Computed values

Within MN12-SX, TeO$_3$ [R$\bar{3}$c, No. 167] (+2.4% biaxial (0001) strain at constant perpendicular cell length) is found to have a computed lowest direct bandgap of 2.904 eV.

Rb$_2$LuBiS$_4$ [P2/m, No. 10] (4 GPa) was studied in MGGAC, where its computed lowest direct bandgap equals 3.089 eV.

Within r2SCANh, LiO2Cl [Cmcm] is found to have a computed lowest direct bandgap of 4.630 eV.

SnGe2Si5 [P-42m] (+2% uniaxial strain along [001], other dimensions held) was studied in HSE06 hybrid DFT, where its computed lowest direct bandgap equals 0.778 eV.

Within r2SCAN meta-GGA, ScRhZn4 [F-43m] (+2.4% uniaxial strain along [001], other dimensions held) is found to have a computed lowest direct bandgap of 0.628 eV.

ordered Sn$_{0.125}$Si$_{0.875}$ [Pmm2, No. 25] (lattice parameters set to GeSi$_7$ values) was studied in HSE06 hybrid DFT, where its computed lowest direct bandgap equals 0.820 eV.

Within HSE06 hybrid DFT, Ca$_2$SnF$_8$ [C2/m, No. 12] (strained +0.75% in shear between [010] and [001]) is found to have a computed lowest direct bandgap of 7.080 eV.

K$_3$Ag$_2$AuCl$_6$ [C2/m, No. 12] was studied in BEEF-vdW (remark: doubtful: it relaxed to a cell whose proportions differ from the given one's by over 8%), where its computed lowest direct bandgap equals 3.434 eV.